{"formula": "one Bi atom on free-standing pristine monolayer 1T-ZrS2", "case": "at the transition state for passing through", "xc": "r2SCAN+rVV10", "normal distance to the central plane of the 2D layer [Å]": 1.01, "QB(Bi) [e]": 0.51, "closest Bi–S distance [Å]": 2.63, "closest Bi–Zr distance [Å]": 2.90, "energy cost of deforming the sheet [eV]": 4.60}
{"formula": "adsorbate-free Ru (0001) facet", "case": "N atom (bonded to 2 C and Ta; one of 2 alike) of intact adsorbed Ta(NMe2)5, areal coverage of 0.99 per square nanometer", "xc": "r2SCAN on r2SCAN+rVV10 geometries", "remark": "at best metastable, as a reacted form is lower", "ground-state partial charge on N from Bader analysis [e]": -1.23, "max–min spread in initial-state N 1s chemical shifts among like atoms [eV]": 0.26}
{"formula": "reduced-density amorphous InGaZnO4 (ρ = 5.53 g cm⁻³)", "case": "non-defective", "xc": "HSE06 ΔSCF on r2SCAN geometries", "remark": "such values missed their lab check; a learned potential made the glass", "change in the mean binding-energy difference O 1s less In 3d (relative to crystalline In2O3, highest of 8 quenched samples) [eV]": 0.23, "1σ dispersion over 8 quenched configurations of the change in the site-averaged BE difference, O 1s minus In 3d [eV]": 0.10, "change in the mean binding-energy difference O 1s less Zn 2p (relative to crystalline ZnO, mean over 8 quenched samples) [eV]": -0.27, "change in the mean binding-energy difference O 1s less Zn 2p (relative to crystalline ZnO, lowest of 8 quenched samples) [eV]": -0.40, "change in the mean binding-energy difference O 1s less Zn 2p (relative to crystalline ZnO, highest of 8 quenched samples) [eV]": -0.10, "1σ dispersion over 8 quenched configurations of the change in the site-averaged BE difference, O 1s minus Zn 2p [eV]": 0.11}
{"formula": "gaseous SOF3", "case": "name: trifluorooxosulfur", "xc": "ωB97M-V//ωB97X-D3(BJ)", "change in cation energy upon geometry optimization from the neutral structure [eV]": -3.03, "energy change on structural relaxation of the anion after vertical electron attachment [eV]": -1.56}
{"formula": "orthorhombic zirconium monosilicide", "sg": "Cmcm, orthorhombic", "case": "silicon vacancy defect (Vac_Si)", "xc": "RPBE + transition-state theory with r2SCAN vibrations", "remark": "the same calculation in r2SCAN missed its lab check on diffusion in compounds; a lower path may exist", "lg D of the migrating defect in the [010] direction (b axis), D in cm² s⁻¹, 300 °C": -41.1}
{"formula": "native oxide of Co metal (wurtzite CoO(0001) model, 5.7 bridging OH groups per nm²)", "case": "MoCl5 adsorbed on a full inhibitor layer of acetylacetone (enol) (bound by Hacac + OH* → C5H7O2* + H2O; 2.8 per nm²), less one molecule per cell,, A = 1.40 nm² per cell", "xc": "transition-state theory on HSE06-D3(BJ)//r2SCAN+rVV10", "remark": "not checked against measurements; a surface atom is drawn up, over an unknown barrier; its electronic state is in doubt; with estimated vibrations", "Arrhenius activation energy for molecular desorption (400 °C) [eV]": 4.91, "log10(k_des/s⁻¹) for molecular desorption at 250 °C": -29.6, "log10(k_des/s⁻¹) for molecular desorption at 400 °C": -19.1, "log10(k_des/s⁻¹) for molecular desorption at 550 °C": -12.4}
{"formula": "4H-silicon carbide", "case": "boron interstitial defect (B_i), 4H polytype, charge +2, spin 1/2, about C3v symmetry, nucleus: Si with 4 C at 1.87 to 2.02 Å, 3.67 Å from the atom with the most spin, mean of 3 alike", "xc": "DD-PBE0 on HSE06 geometries", "remark": "the isotropic part lacks core polarization", "isotropic ²⁹Si hyperfine parameter A_iso [MHz]": -22.7, "²⁹Si anisotropic hyperfine parameter b (with A∥ = a + 2b) [MHz]": -2.47}
{"formula": "breakup of surface-bound CCC into adsorbed C2 and a C adatom on the ruthenium/silicon-terminated (110) face of RuSi with the CsCl crystal structure", "xc": "r2SCAN+rVV10//rev-vdW-DF2", "remark": "the same calculation in rev-vdW-DF2 missed its lab check; the barrier may be too low, as DFT didn't follow the whole path", "activation barrier relative to the adsorbed reactant [eV]": 1.90}